Computed values

Calculations on the bond-cleaving attack of HF, accompanied by H3PO4, on the Si–N bond of the Si3N4 cluster model Si(NH2)3-NH2 in water (microsolvated by 3 additional H2O, c(preassociated etchant) = 1 mol/L, competing associative path, not the lowest path found) with PBE0-D3(BJ)/SMD//B3LYP-D4 (remark: this method missed its lab check; rough, as a constrained structure stands in for a saddle; ωB97M-V's Si-N barriers are far below those from measured etch rates) yield a ΔG‡(25 °C, largest rise from reactants or any earlier minimum) of 40.1 kJ mol⁻¹.